Task: estimate the PBE0-D3(BJ)//ωB97X-D3(BJ) result for the gas-phase dissociative ionization e⁻ + Sn(tBu)(NMe2)2 → Sn(NMe2)2 + tBu⁺ + 2 e⁻ (remark: not checked against measurements).
Answer: thermochemical threshold Eth(0 K) 7.28 eV